First-principles data

crystal & space group & case & functional & remark & result \\
\hline
amorphous form of InGaZnO$_4$ & - & Zn atom (bonded to 5 O at 2.05 to 2.22 Å), no defects, quench #6 & DFT (r2SCAN) & such values missed their lab check; a learned potential made the glass & ⁶⁷Zn quadrupole coupling constant (C_Q) 15.6 MHz; η$_Q$ 0.45 \\
MoO$_2$I$_2$* → MoO$_2$I* + I* on Mo(110) precovered with 8.9 C/nm² & - & lateral cell area: 1.12 nm² & harmonic transition-state theory on r²SCAN+rVV10//rev-vdW-DF2 & the same calculation in rev-vdW-DF2 missed its lab check on clean surfaces' barriers; the surface itself rearranges; the layer rearranges into a higher form than its reference, and a lower one may exist; it may split as it lands; the layer has a lower arrangement that the search missed; may include a further rebuilding of the surface & log10 k$_f$(200 °C) in s⁻¹ 9.4; log10 k$_f$(300 °C) in s⁻¹ 10.0; log10 k$_f$(400 °C) in s⁻¹ 10.3 \\
cyclo[CH(SiH$_3$)CHCHCHCH]* -> (Cp)* + SiH$_3$* on Si-terminated CoSi$_2$(111) & - & - & optB88-vdW//rev-vdW-DF2 & the same calculation in rev-vdW-DF2 missed its lab check & E$_a$ from the adsorbed reactant 1.13 eV; energy of the activated complex relative to the reactant in the gas phase 0.32 eV \\
Li$_5$Ni$_3$N$_3$ & P-62m & r2SCAN-relaxed structure & PBEsol + Boltzmann transport with a constant mean free path & the same calculation in r2SCAN missed its lab check; a component's sign depends on the scattering that is assumed; so anisotropic that a polycrystal's value can lie far from the mean; numerically unsure, as it hardly conducts in one direction & ordinary Hall coefficient R$_0$ at 295 K in a weak field parallel to a (negative for electron-like carriers) 0.119 ×10⁻¹⁰ m³/C; low-field ordinary R$_H$ (295 K, H ∥ c) -17.3 ×10⁻¹⁰ m³/C; 295 K ordinary Hall coeff. (low field, avg. over directions, − for electrons, + for holes) -5.70 ×10⁻¹⁰ m³/C \\
gaseous W(CO)4(PH3) & - & name: tetracarbonyl(phosphine)tungsten & binary-encounter-Bethe (BEB) theory on Hartree-Fock orbitals with an ωB97M-V threshold & not checked against measurements; Hartree-Fock's electronic state may differ from DFT's & total electron-impact ionization cross section at 50 eV 19.2 Å²; total electron-impact ionization cross section at 70 eV 20.7 Å²; total electron-impact ionization cross section at 100 eV 20.5 Å²; total electron-impact ionization cross section at 200 eV 16.7 Å²; total electron-impact ionization cross section at 500 eV 10.1 Å²; total electron-impact ionization cross section at 1000 eV 6.20 Å² \\
CH3NHC adsorbed on Al/Co-terminated CoAl(110) & - & - & optB88-vdW//rev-vdW-DF2 & the same calculation in rev-vdW-DF2 missed its lab check & formation energy taking CH$_4$(g), NH$_3$(g) and H$_2$(g) as reference states 1.35 eV \\
hcp Ru & P63/mmc & Re migration by the vacancy mechanism, path: the lowest for long-range travel, on Ru's site, paired with a vacancy of Ru & DFT (PBEsol) & - & activation barrier for hopping 2.48 eV \\
a-WO$_3$ with 4.1 OH/nm² (W native oxide model) & - & reaction MoO2Cl2 → MoO2Cl* + Cl*, slab cell with a surface area of 1.46 nm² & ωB97M-V//r²SCAN+rVV10 & r2SCAN+rVV10 missed its lab check on barriers; one patch of a glass that a learned potential made; the saddle may be that of another motion & surface reaction barrier starting from the adsorbed state 0.47 eV; ΔE‡ relative to the separated reactants -0.36 eV \\
amorphous In-Ga-Zn oxide (In:Ga:Zn = 2:1:2) & - & Ga atom (bonded to 4 O; to 5 O without the defect; 2.97 Å from the defect) at interstitial H (charge -1; as H on metal; nearest metals Zn at 1.8 Å, In at 1.8 Å, Zn at 3.0 Å, Ga at 3.0 Å and In at 3.0 Å) & HSE06 on r²SCAN geometries & such values missed their lab check; a learned potential made the glass; usually not the lowest form at this charge; includes a lasting rearrangement of the glass & C_Q(⁷¹Ga) -16.0 MHz \\
RuAl & Pm-3m & randomly distributed H interstitials, 2.8 for every 100 atomic sites of the perfect crystal & r²SCAN on PBEsol geometries & - & electronic density of states at the Fermi energy, N(E$_F$) 0.71 states/(eV atom) \\
gaseous Al(EtCp)Me2 & - & name: (ethylcyclopentadienyl)dimethylaluminium & binary-encounter-Bethe (BEB) theory on Hartree-Fock orbitals with an ωB97M-V threshold & not checked against measurements & total electron-impact ionization cross section at 50 eV 23.5 Å²; total electron-impact ionization cross section at 70 eV 24.7 Å²; total electron-impact ionization cross section at 100 eV 23.9 Å²; total electron-impact ionization cross section at 200 eV 18.7 Å²; total electron-impact ionization cross section at 500 eV 10.8 Å²; total electron-impact ionization cross section at 1000 eV 6.52 Å² \\
gas-phase EI fragmentation pathway NFBr$_2$ + e⁻ → NFBr + Br⁺ + 2e⁻ & - & - & ωB97M-V//ωB97X-D3(BJ) & not checked against measurements & thermochemical onset at 0 K 12.78 eV \\